DFT results

PBEsol predicts that the band of the skeletal bend at CH bonded to two C and Hf (mixed with the bend of CH bonded to two C and Hf; skeletal bend at Hf bonded to 10 C, Cl and O; the higher in wavenumber of 2 such; 4 modes per cell) at the reacting site after the step O-H* + HfCp2Cl2 → O-Hf(C5H5)2Cl* + HCl on α-cristobalite SiO2(101) surface with 4.9 single silanol groups per nm² (1.6 nm² cell) (remark: such values missed their lab check in r2SCAN+rVV10; the product may have lower forms) has an intensity-weighted mean harmonic frequency of 828 cm⁻¹.